Computed values

## orthorhombic Mo2Ta3C5 [Immm], under biaxial strain of +2% in the (100) plane
r2SCAN+SOC results
DOS within ~0.2 eV of E_F: 0.441 states/eV per atom

## tetragonal NbVLi2Se6 [P4/m]
DFT-PBE results
DOS within ~0.2 eV of E_F: 0.401 states/eV per atom

## hexagonal SnPtLa [P-62m]
DFT (LDA) results
DOS within ~0.2 eV of E_F: 0.298 states/eV per atom

## monoclinic Mo2NbTiN4 [Cm], under 3 GPa pressure
DFT-PBE results
DOS within ~0.2 eV of E_F: 0.464 states/eV per atom

## tetragonal Ru2BiRbO6 [P4/mmm]
DFT-PBE results
DOS within ~0.2 eV of E_F: 0.491 states/eV per atom

## La2Co3Cu3 [Pmmm], -2.4% biaxial strain in the (001) plane
RPBE results
remark: doubtful
DOS within ~0.2 eV of E_F: 0.531 states/eV per atom

## Ru2Ir2Co [R3m], +4.5% uniaxial strain along [0001], other dimensions held
BLYP results
DOS within ~0.2 eV of E_F: 1.178 states/eV per atom
spin polarization near E_F: -11.95 %
largest atomic spin magnetic moment: 1.510 μB

## tetragonal NbZrPb2O6 [P4/mmm], under 4 GPa pressure
LAK results
DOS within ~0.2 eV of E_F: 0.444 states/eV per atom

## trigonal VAsBr [P3m1], -1% axial strain in the [1-100] direction
PBE+D3(BJ) results
DOS within ~0.2 eV of E_F: 0.712 states/eV per atom
mean magnitude of the group velocity on the Fermi surface: 2.342 10⁵ m/s
spin polarization near E_F: 17.16 %
largest atomic spin magnetic moment: 0.638 μB
ΔE vs. the undeformed cell: 0.586 meV atom⁻¹
uniaxial stress σ (positive in tension): -0.854 GPa

## MnNiAl2 [P4/mmm]
rVV10 results
DOS within ~0.2 eV of E_F: 0.546 states/eV per atom
mean magnitude of the group velocity on the Fermi surface: 3.700 10⁵ m/s
spin polarization near E_F: -47.53 %
largest atomic spin magnetic moment: 1.021 μB

## trigonal CrNbN2 [P3m1]
DFT-PBEsol results
DOS within ~0.2 eV of E_F: 0.530 states/eV per atom
mean magnitude of the group velocity on the Fermi surface: 3.365 10⁵ m/s
spin polarization near E_F: -9.18 %
largest atomic spin magnetic moment: 1.710 μB

## orthorhombic NbZr3N4 [Cmmm], [001]–[010] shear strain: +3.38%
DFT-PBEsol results
DOS within ~0.2 eV of E_F: 0.376 states/eV per atom
ΔE vs. the undeformed cell: 5.026 meV atom⁻¹
τ: 4.156 GPa

## cubic Ru2W [Fd-3m], in the unit cell of NbRu2
DFT-PBEsol results
DOS within ~0.2 eV of E_F: 1.391 states/eV per atom

## WAs [P63mc]
DFT-r2SCAN results
DOS within ~0.2 eV of E_F: 0.904 states/eV per atom

## cubic CoAl (cobalt aluminide) [Pm-3m], in the unit cell of RhAl
DFT-PBE results
DOS within ~0.2 eV of E_F: 0.594 states/eV per atom
mean magnitude of the group velocity on the Fermi surface: 2.679 10⁵ m/s
largest atomic spin magnetic moment: 0.084 μB

## monoclinic Cu5Ni [C2/m]
DFT-PBE results
DOS within ~0.2 eV of E_F: 0.413 states/eV per atom

## hexagonal NbTaTe4 [P-6m2], under biaxial strain of +1% in the (0001) plane
rev-vdW-DF2 results
DOS within ~0.2 eV of E_F: 0.989 states/eV per atom
ΔE vs. the undeformed cell: 2.012 meV atom⁻¹
mean in-plane stress σ_∥ (positive = tensile): 1.161 GPa

## orthorhombic NbSi3C2Ge2 [Cmm2]
GFN1-xTB (tight binding) results
remark: doubtful: it relaxed to a cell whose proportions differ from the given one's by over 8%
DOS within ~0.2 eV of E_F: 1.258 states/eV per atom

## TaVSe5 [I4mm], on the lattice of TaNbSe5
DFT-PBEsol results
DOS within ~0.2 eV of E_F: 0.604 states/eV per atom
spin polarization near E_F: 37.18 %
largest atomic spin magnetic moment: 0.897 μB

## tetragonal PtRuMn6C2 [P4/mmm]
DFT-PBEsol results
remark: doubtful
DOS within ~0.2 eV of E_F: 0.692 states/eV per atom
spin polarization near E_F: 5.55 %
largest atomic spin magnetic moment: 3.006 μB

## tetragonal NiCuIrRu [P4mm], in the unit cell of RuIrCuAl
DFT-PBEsol results
DOS within ~0.2 eV of E_F: 1.224 states/eV per atom
mean magnitude of the group velocity on the Fermi surface: 2.501 10⁵ m/s
Drude plasma energy ħω_p averaged over directions: 4.638 eV
Drude ħω_p (ab-plane component): 5.046 eV
intraband plasma frequency ω_p (E ∥ c): 3.689 eV
ρ × λ (directional average): 7.534 10⁻¹⁶ Ω m²

## cubic PbGaCr6 [Pm-3]
revPBE results
DOS within ~0.2 eV of E_F: 0.831 states/eV per atom

## cubic MnAgRb2F6 [Fm-3m], +1.6% axial strain in the [111] direction
vdW-DF-cx results
DOS within ~0.2 eV of E_F: 0.221 states/eV per atom
spin polarization near E_F: 100 %
largest atomic spin magnetic moment: 3.662 μB

## Cu (copper)
optB88-vdW results
DOS within ~0.2 eV of E_F: 0.287 states/eV per atom
mean magnitude of the group velocity on the Fermi surface: 11.49 10⁵ m/s
Drude plasma energy ħω_p averaged over directions: 9.231 eV
ρ × λ (directional average): 6.684 10⁻¹⁶ Ω m²
lab value: plasma energy = 8.76 eV (Drude fit to optical data)